Compound & Space group & Functional & Calculated band gap [eV] \\
\hline
RbNaMgCl4 & Pnma & DD-r2SCANH with spin-orbit coupling & 9.04 \\
Ag3HgPO4 & P2 & HSEsol & 0.15 \\
CaMo$_{2}$O$_{7}$ & P2$_{1}$ & DFT-HSE06 & 5.29 \\
SiC$_{3}$ & P4$_{2}$/nmc & GW (G0W0 from r2SCAN) & 2.73 \\